First-principles data

4H-SiC, Si_C–V_C complex, C h site and C k site, spin polarization 1 μB at q=+1, 0 μB at q=0, metastable atomic arrangement at q=+1 | HSE06 hybrid DFT | total mass-weighted distortion ΔQ (+1/0): 1.85 amu^½ Å | maximum displacement of any atom between the q = +1 and q = 0 geometries: 0.20 Å
HfO2 in Pca2_1, No. 29, Mg_Hf–Ta_Hf complex, defect charge -2, electron spin 1/2, point symmetry ~C1 | r2SCAN on HSE06 geometries (remark: the electron may be partly the host's own) | integrated spin density summed over all Hf sites: 0.09 electrons | integrated spin density summed over all Mg sites: 0.00 electrons | integrated spin density summed over all O sites: 0.24 electrons | integrated spin density summed over all Ta sites: 0.68 electrons
orthorhombic antipolar Hf0.5Zr0.5O2 (space group No. 61, Pbca) containing aluminum on 6.25% and tungsten on 3.12% of its cation sites, zero pressure, one Zr15Hf14Al2WO64 SQS | DFT (PBEsol) (remark: not checked against measurements) | min(apc, bpc, cpc): 4.978 Å | intermediate pseudocubic lattice parameter: 5.040 Å | max(apc, bpc, cpc): 5.204 Å
amorphous Al2O3 with 7.2 OH per nm², C atom (bonded to 3 H and C; one of 4 alike) of intact adsorbed Hf(OEt)4, coverage 0.45 per nm² | PBEsol ΔSCF on r2SCAN+rVV10 geometries (remark: not checked against measurements; one small patch, and a learned potential made the glass; the surface is metastable, as it has a lower form; a bond of the surface opens) | core-level C 1s binding-energy shift (relative to C bonded to 3 H and C in gaseous Hf(OEt)4): -0.66 eV
loss of one H atom from adsorbed CH2C(O)CHCCH to the surface, forming CH2C(O)CHCC* and H*, on Al-terminated NiAl(100) | harmonic transition-state theory on r2SCAN+rVV10//rev-vdW-DF2 (remark: the same calculation in rev-vdW-DF2 missed its lab check on barriers) | log10 of the forward rate coefficient in s⁻¹ at 200 °C: 0.4 | log10 of the forward rate coefficient in s⁻¹ at 300 °C: 2.7 | log10 of the forward rate coefficient in s⁻¹ at 400 °C: 4.3 | log10 kb (s⁻¹ per site, unit coverages) at 300 °C: 4.7
non-crystalline Ga-Zn oxide of metal composition Ga:Zn = 1:1, O atom (bonded to 2 Ga and 1 Zn; 3.75 Å from the defect) at an O vacancy holding one H (charge -1; as H on metal; the missing O was bonded to 2 Ga and 1 Zn; nearest metals Ga at 1.4 Å, Ga at 2.0 Å, Zn at 2.0 Å, Ga at 3.3 Å and Ga at 3.5 Å) | r2SCAN meta-GGA (remark: not checked against measurements; a learned potential made the glass; metals trap two of the electrons; includes a lasting rearrangement of the glass; without the cell's charged background, about 0.2 eV higher per unit of positive charge; with the core hole its sign may differ) | initial-state O 1s core-level binding energy shift relative to the O average in the defect-free film: 0.01 eV | initial-state O 1s core-level binding energy shift relative to the same atom in the defect-free structure: -0.04 eV
amorphous SiOₓ with x = 1.5 (modelled as Si44O66), one NH3 molecule, at one cell's lowest site, centred 2.45 Å from the nearest atom of the undisturbed glass, closest contact N to Si 2.10 Å | r2SCAN on r2SCAN+rVV10 geometries (remark: not checked against measurements; the glass is a bond-switching model) | solution energy E_sol (gas-phase reference, negative = bound): -0.45 eV
hexagonal La2O3, Cu_La | HSE06 hybrid DFT (remark: a charge may not be stable; a lower state may be missing; a further charge may be stable; this method missed its lab check) | lowest stable net charge: -4 e
Si(110), with one H on each top Si atom, etch step (*Si)(*SiH)2SiBr + Br2(g) → (*Si)(*SiH)SiBr2 + *SiHBr (Br2 breaking the Si-Si chain bond), 1.25 nm² cell | HSE06-D3(BJ)//r2SCAN+rVV10 (remark: its k-points omit Γ, so the gap may be too wide) | calculated E_gap (thin slab, incl. surface states, before reaction): 2.51 eV | slab HOMO energy vs. vacuum before the reaction step: -5.71 eV | slab LUMO energy vs. vacuum before the reaction step: -3.20 eV
Ta(CH3OH)(CH3O)3(NH2)* on the N-terminated ε-TaN(10-11) surface | rev-vdW-DF2 | tantalum–nitrogen bond length in the adsorbate: 2.18 Å
orthorhombic Sb2Se3, Re_Sb, at the 4c position, 5 × Se at ⟨d⟩ = 2.84 Å | HSE06 hybrid DFT (remark: this charge state isn't settled) | nearest-neighbour distance dNN of Re (neighbour: Se), charge 0: 2.40 Å | off-center displacement of Re (charge state 0): 0.28 Å | nearest-neighbour distance dNN of Re (neighbour: Se), charge -1: 2.40 Å | off-center displacement of Re (charge state -1): 0.26 Å
fluorinated cubic bixbyite In2O3(111) with 3.4 bridging F/nm², recoil ejection of InF from the surface, 12.94 eV recoil along the outward surface normal applied to InF as a unit, bridging ligands included, 3 In-O, 2 In-F and 2 F-In surface bonds, In 1.50 Å beneath the topmost atom, 1.78 nm² supercell, T = 0 K, single MD trajectory, fragment taken as the kicked atoms with any ligands carried along, less any that detached | r2SCAN molecular dynamics | sphere-integrated spin magnetization of the escaping fragment at 139.3 fs: 0.00 μ_B | sphere-integrated spin magnetization of the escaping fragment at 178.28 fs: 0.00 μ_B | sphere-integrated spin magnetization of the escaping fragment at 226.28 fs: 0.00 μ_B | sphere-integrated spin magnetization of the escaping fragment at 289.28 fs: 0.00 μ_B
t-HfO2:Sc (P42/nmc) with 12.5% Sc on the cation sublattice and 3.12% charge-compensating V_O on the O sublattice, in-plane lattice fixed to the polar phase's (001) plane at 0% biaxial strain, most stable orientation of this phase, one Hf28Sc4O62 special quasirandom structure | r2SCAN+rVV10 (remark: this method missed its lab check; the tetragonal cell is distorted, and is tetragonal only on average) | direction-averaged clamped-strain static permittivity: 29.2 | out-of-plane static permittivity at fixed strain, fourfold axis in plane: 31.7 | lowest eigenvalue of the clamped static dielectric tensor: 19.4 | intermediate principal low-frequency dielectric constant at constant strain, ionic plus electronic: 31.8 | maximum principal static dielectric constant, strain-clamped: 36.6
an extra Mo atom in amorphous CaMgSi2O6, charge +3, mean over cells | r2SCAN+rVV10 on r2SCAN geometries (remark: not checked against measurements; a learned potential made the glass; a lower path may be missing) | migration barrier over 10 Å from the lowest-energy site: 4.26 eV
the reaction Al(CH3)2* + ZrF4* → Al(CH3)2F* + ZrF3* on Al-terminated D023-ZrAl3(110) | RPBE//rev-vdW-DF2 (remark: the saddle has no imaginary mode on a rigid slab) | reaction barrier referenced to the separately adsorbed reactants: 0.60 eV
cubic GaAs, N_As–O_As complex, charge 0, spin 1/2, about Cs symmetry, nucleus: As with 4 Ga at 2.45 to 2.46 Å, 6.28 Å from the atom with the most spin, mean of 2 alike | r2SCAN on HSE06 geometries (remark: this charge is never the stable one; rough, as it's sensitive to the k-mesh) | quadrupole coupling constant e²qQ/h of ⁷⁵As: -6.24 MHz
amorphous InGaZnO_x (In/Ga/Zn molar ratio 1/2/1), H atom (neighbours Ga at 1.60 Å (which has 4 O), In at 2.08 Å (5 O); nearest O at 2.51 and 2.54 Å) at interstitial H (charge -1; as H on metal; nearest metals Ga at 1.6 Å, In at 2.1 Å, Zn at 2.9 Å, Zn at 3.4 Å and Zn at 3.4 Å) | LAK on r2SCAN geometries (remark: such values missed their lab check, which had only other elements; a learned potential made the glass; usually not the lowest form at this charge; includes a lasting rearrangement of the glass) | ²H quadrupolar coupling constant (C_Q): 0.093 MHz | asymmetry parameter η of the electric field gradient tensor: 0.07
α-quartz SiO2(10-10) with 7.6 vicinal silanols per nm², surface O atom (bonded to Si, and to O of the adsorbate; 2.2 Å below the adsorbate-free surface's top heavy atom) beside adsorbed atomic O, surface coverage 0.76 nm⁻² | r2SCAN+rVV10 (remark: at best metastable, as a reacted form is lower; a bond of the surface opens) | O-Si bond distance: 1.66 Å | length of the O–O bond to the adsorbate: 1.49 Å
vacuum-separated Hf0.5Zr0.5O2 (001) slab containing 6 cation layers and constructed from the monoclinic structure (space group P21/c), Hf and Zr alternating by plane, 2×1 in-plane cell, bare surfaces, substitutional Lu on Hf (2) and O vacancies (1) per 53 Å² cell, dopants in the subsurface cation layer at the face with the lower undoped vacuum level | LDA on r2SCAN+rVV10 geometries (remark: the same calculation in r2SCAN+rVV10 missed its lab check) | segregation energy of lutetium relative to the middle of the film, negative if favourable: -0.096 eV per Lu
(CH3)3CN adsorbate on the aluminum-terminated (110) face of Al3Ta already covered by 17.2 additional aluminum atoms per square nanometer, slab cell with a surface area of 1.4 nm² | rev-vdW-DF2 | total net Bader charge summed over the adsorbate atoms: -1.74 e | adsorption-induced work function change: -0.41 eV | maximum harmonic vibrational wavenumber of the adsorbate: 3008 cm-1
WSi2 in I4/mmm, No. 139, Os impurity, rich limits from the elemental reference phases or the onset of spontaneous vacancy formation, neglecting secondary compound phases | optB86b-vdW on r2SCAN geometries (remark: the same calculation in r2SCAN missed its lab check; may not be converged with the cell's size; this route is in doubt) | equilibrium activation energy for diffusion by the W vacancy mechanism, relative to its most stable site (W-rich limit): 9.17 eV | equilibrium Ea for W-vacancy-assisted diffusion from the ground-state site, Si-rich: 8.24 eV
clean AlN(0001) surface with aluminum adatoms in a (2×2) arrangement, reaction N2H4(g) → NH2* + NH2* (dissociative adsorption; NH2 goes to the Al adatom and NH2 to the Al rest atom) at an adatom and the nearest rest atom (bare Al and bare Al), in-plane supercell area 1.00 nm² | RPBE//r2SCAN+rVV10 (remark: not checked against measurements; an electron probably moves on adsorption; the surface has already gained unpaired spins) | reactant adsorption energy (negative if bound): -1.06 eV
SiO2 on 4H-SiC(0001) and (000-1), C atom (bonded to 3 Si at 1.77 to 1.78 Å; 2.1 Å from the defect's centre; 5.7 Å into the 4H-SiC from the interface at the C face (000-1) of 4H-SiC) (the higher in binding energy of 2 such) at a Si vacancy (charge -3; spin moment 1 μB; 6.4 Å into the 4H-SiC from the interface at the C face (000-1) of 4H-SiC) in a stack | HSE06 hybrid DFT (remark: one small model of the interface) | ground-state intrinsic atomic orbital charge q_IAO of C: -1.18 e
Br adsorbed on clean W(110), coverage 3.5 nm⁻², 0.85 nm² slab cell | r2SCAN+rVV10 (remark: from a provisional projection) | ⟨ICOHP⟩ of intact W–W back bonds, before modification, surface W sites taking up 1 added Br: -2.60 eV | back-bond strength as mean ICOHP after modification, intact W–W bonds of surface W bonded to 1 added Br: -2.50 eV